DFT results

crystal  system  method  remark  intrinsic coercive field from the path's steepest slope (forward) [MV/cm]  intrinsic coercive field from the path's steepest slope (backward) [MV/cm]
polar Pca2₁ phase of Hf₀.₅Zr₀.₅O₂ with 12.5 cat.% Ti  (111) film at -2% biaxial strain, one quasi-random Hf14Zr14Ti4O64 cell, uniform polarization reversal through the tetragonal structure  r²SCAN+rVV10  this method missed its lab check; the tetragonal structure is distorted; real films switch at far lower fields  9.7  10.0
polar orthorhombic (space group No. 29) HfO₂ co-substituted with La (3.12% of cation sites) and Y (3.12% of cation sites) plus compensating O-site vacancies (1.56% of O sites)  stress-free, one quasi-random Hf30LaYO63 cell, uniform polarization reversal with the polar and spacer layers swapping roles  PBEsol  the same calculation in r2SCAN+rVV10 missed its lab check; another path to the same state is lower; real films switch at far lower fields  16.4  14.3
Zn-Zr co-doped wurtzite AlN with 16.7% Zn and 16.7% Zr on the cation sites  (0001) film at -2% biaxial strain, one quasi-random Al32Zn8Zr8N48 cell, uniform polarization reversal through the layered hexagonal structure  r2SCAN  the same calculation in r2SCAN+rVV10 missed its lab check; real films switch at far lower fields  37.1  37.0
Zn-W co-doped wurtzite GaN with 6.25% Zn and 2.08% W on the cation sites  stress-free, one quasi-random Ga44Zn3WN48 cell, uniform polarization reversal through the layered hexagonal structure  r²SCAN+rVV10  this method missed its lab check; real films switch at far lower fields  35.9  36.6
polar Pca2₁ Hf₀.₅Zr₀.₅O₂ with anion-site N at 3.12% and charge-compensating O vacancies at 1.56% of the O sites  (001) film at 0% biaxial strain, one quasi-random Hf16Zr16O61N2 cell, uniform polarization reversal with the polar and spacer layers swapping roles  r2SCAN  the same calculation in r2SCAN+rVV10 missed its lab check; real films switch at far lower fields  12.7  8.2
polar orthorhombic (Pca21) HfO2 with Al on 12.5% of the cation sites and Mo on 6.25% of the cation sites  stress-free, one quasi-random Hf26Al4Mo2O64 cell, uniform polarization reversal with oxygen crossing the cation planes, through Pbcm  r²SCAN+rVV10  this method missed its lab check; real films switch at far lower fields  14.7  16.9
wurtzite AlN with Be on 16.7% of the cation sites and Ti on 16.7% of the cation sites  stress-free, one quasi-random Al32Be8Ti8N48 cell, uniform polarization reversal through the layered hexagonal structure  LDA  the same calculation in r2SCAN+rVV10 missed its lab check; real films switch at far lower fields  12.9  12.9
polar orthorhombic ZrO₂ (space group Pca2_1) with 12.5% of the cations replaced by Sc and 6.25% by W  stress-free, one quasi-random Zr26Sc4W2O64 cell, uniform polarization reversal with oxygen crossing the cation planes, through Pbcm  r2SCAN  the same calculation in r2SCAN+rVV10 missed its lab check; real films switch at far lower fields  15.8  16.0
polar Pca2₁ phase of ZrO₂ with 6.25 cat.% Sn  (111) film at -2% biaxial strain, one quasi-random Zr30Sn2O64 cell, uniform polarization reversal with oxygen crossing the cation planes, through Pbcm  r2SCAN  the same calculation in r2SCAN+rVV10 missed its lab check; real films switch at far lower fields  13.3  13.4
wurtzite AlN with In on 8.33% of the cation sites and Gd on 8.33% of the cation sites  stress-free, one quasi-random Al40In4Gd4N48 cell, uniform polarization reversal through the layered hexagonal structure  PBEsol  the same calculation in r2SCAN+rVV10 missed its lab check; real films switch at far lower fields  28.2  27.8
HfO₂:Lu (Pca2₁, 6.25% cation-site substitution, 1.56% of O sites vacant for charge balance)  (001) film at 0% biaxial strain, one quasi-random Hf30Lu2O63 cell, uniform polarization reversal through the tetragonal structure  LDA  the same calculation in r2SCAN+rVV10 missed its lab check; real films switch at far lower fields  14.3  13.7
polar orthorhombic Hf₀.₅Zr₀.₅O₂ (space group Pca2_1) with 3.12% of the cations replaced by La and 3.12% by P  stress-free, one quasi-random Hf15Zr15LaPO64 cell, uniform polarization reversal with the polar and spacer layers swapping roles  PBEsol  the same calculation in r2SCAN+rVV10 missed its lab check; real films switch at far lower fields  11.4  6.8
Hf₀.₅Zr₀.₅O₂:Er (Pca2₁, 6.25% cation-site substitution, 1.56% of O sites vacant for charge balance)  (111) film at -2% biaxial strain, one quasi-random Hf15Zr15Er2O63 cell, uniform polarization reversal with the polar and spacer layers swapping roles  r2SCAN  the same calculation in r2SCAN+rVV10 missed its lab check; real films switch at far lower fields  8.2  7.0
polar orthorhombic (Pca21) ZrO2 with Sr on 6.25% of the cation sites and W on 6.25% of the cation sites  stress-free, one quasi-random Zr28Sr2W2O64 cell, uniform polarization reversal with the polar and spacer layers swapping roles  LDA  the same calculation in r2SCAN+rVV10 missed its lab check; real films switch at far lower fields  7.9  9.0
Hf₀.₅Zr₀.₅O₂:Ba (Pca2₁, 6.25% cation-site substitution, 3.12% of O sites vacant for charge balance)  (001) film at 0% biaxial strain, one quasi-random Hf15Zr15Ba2O62 cell, uniform polarization reversal with oxygen crossing the cation planes, through Pbcm  r2SCAN  the same calculation in r2SCAN+rVV10 missed its lab check; real films switch at far lower fields  17.0  17.4
polar orthorhombic Hf₀.₅Zr₀.₅O₂ (space group Pca2_1) with 6.25% of the cations replaced by Y and 6.25% by Ta  (001) film at -2% biaxial strain, one quasi-random Hf14Zr14Y2Ta2O64 cell, uniform polarization reversal with the polar and spacer layers swapping roles  LDA  the same calculation in r2SCAN+rVV10 missed its lab check; real films switch at far lower fields  12.8  13.2
noncentrosymmetric orthorhombic Pca2₁ polymorph of Hf₀.₅Zr₀.₅O₂  (011) film at -2% biaxial strain, one quasi-random Hf16Zr16O64 cell, uniform polarization reversal with oxygen crossing the cation planes, through Pbcm  r²SCAN+rVV10  this method missed its lab check; real films switch at far lower fields  18.6  18.2
wurtzite Zn₀.₆₇Mg₀.₃₃O with tin substituted on 4.17% of cation sites and a compensating cation-vacancy concentration of 4.17% of cation sites  stress-free, one quasi-random Zn28Mg16Sn2O48 cell, uniform polarization reversal through the layered hexagonal structure  r²SCAN+rVV10  this method missed its lab check; real films switch at far lower fields  4.1  5.6
wurtzite-type BeO  stress-free, uniform polarization reversal through the layered hexagonal structure  PBEsol  the same calculation in r2SCAN+rVV10 missed its lab check; the saddle didn't fully converge; real films switch at far lower fields  52.2  51.2
polar o-ZrO₂ co-doped with cation-site Y (6.25%) and anion-site H (3.12%)  stress-free, one quasi-random Zr30Y2O62H2 cell, uniform polarization reversal with oxygen crossing the cation planes, through Pbcm  r²SCAN+rVV10  this method missed its lab check; real films switch at far lower fields  13.2  13.3
polar orthorhombic (Pca21) HfO2 with Er on 6.25% of the cation sites and compensating vacancies on 1.56% of the O sites  (111) film at +2% biaxial strain, one quasi-random Hf30Er2O63 cell, uniform polarization reversal through the tetragonal structure  r2SCAN  the same calculation in r2SCAN+rVV10 missed its lab check; the tetragonal structure is distorted; real films switch at far lower fields  12.6  10.6
Be-Hf co-doped wurtzite AlN with 8.33% Be and 8.33% Hf on the cation sites  stress-free, one quasi-random Al40Be4Hf4N48 cell, uniform polarization reversal through the layered hexagonal structure  r²SCAN+rVV10  this method missed its lab check; real films switch at far lower fields  21.4  22.3
o-HfO₂ (Pca2_1) anion-codoped with N (3.12% of the anion sites) and H (3.12% of the anion sites)  stress-free, Hf32O60N2H2 cell, uniform polarization reversal with oxygen crossing the cation planes, through Pbcm  LDA  the same calculation in r2SCAN+rVV10 missed its lab check; real films switch at far lower fields  20.4  19.9
polar orthorhombic (Pca21) Hf0.5Zr0.5O2 with Ce on 12.5% of the cation sites  (111) film at 0% biaxial strain, one quasi-random Hf14Zr14Ce4O64 cell, uniform polarization reversal with the polar and spacer layers swapping roles  PBEsol  the same calculation in r2SCAN+rVV10 missed its lab check; real films switch at far lower fields  10.0  8.6
polar orthorhombic ZrO₂ (space group Pca2_1) with 3.12% of the cations replaced by Al and 3.12% by V  stress-free, one quasi-random Zr30AlVO64 cell, uniform polarization reversal with oxygen crossing the cation planes, through Pbcm  LDA  the same calculation in r2SCAN+rVV10 missed its lab check; real films switch at far lower fields  12.9  13.3
Li-Sc co-doped wurtzite ZnO with 16.7% Li and 16.7% Sc on the cation sites  stress-free, one quasi-random Zn32Li8Sc8O48 cell, uniform polarization reversal through the layered hexagonal structure  PBEsol  the same calculation in r2SCAN+rVV10 missed its lab check; real films switch at far lower fields  6.2  5.1
wurtzite BeO alloyed with Zn at 4.17% of the cation sites  stress-free, one quasi-random Be46Zn2O48 cell, uniform polarization reversal through the layered hexagonal structure  r²SCAN+rVV10  this method missed its lab check; real films switch at far lower fields  51.6  51.7
polar orthorhombic (Pca21) HfO2 with La on 6.25% of the cation sites and compensating vacancies on 1.56% of the O sites  (111) film at -2% biaxial strain, one quasi-random Hf30La2O63 cell, uniform polarization reversal with oxygen crossing the cation planes, through Pbcm  r²SCAN+rVV10  this method missed its lab check; real films switch at far lower fields  16.0  16.2
w-AlN with 2.08% P on the anion sublattice  stress-free, Al48PN47 cell, uniform polarization reversal through the layered hexagonal structure  PBEsol  the same calculation in r2SCAN+rVV10 missed its lab check; real films switch at far lower fields  28.1  28.1
Zn-Ti co-doped wurtzite GaN with 8.33% Zn and 8.33% Ti on the cation sites  (0001) film at 0% biaxial strain, one quasi-random Ga40Zn4Ti4N48 cell, uniform polarization reversal through the layered hexagonal structure  r²SCAN+rVV10  this method missed its lab check; real films switch at far lower fields  37.5  36.8
HfO₂:In (Pca2₁, 6.25% cation-site substitution, 1.56% of O sites vacant for charge balance)  (111) film at 0% biaxial strain, one quasi-random Hf30In2O63 cell, uniform polarization reversal with oxygen crossing the cation planes, through Pbcm  LDA  the same calculation in r2SCAN+rVV10 missed its lab check; real films switch at far lower fields  20.7  19.8
polar orthorhombic (Pca21) Hf0.5Zr0.5O2 with Al on 3.12% of the cation sites and P on 3.12% of the cation sites  stress-free, one quasi-random Hf15Zr15AlPO64 cell, uniform polarization reversal with the polar and spacer layers swapping roles  r²SCAN+rVV10  this method missed its lab check; another path to the same state is lower; real films switch at far lower fields  13.9  31.1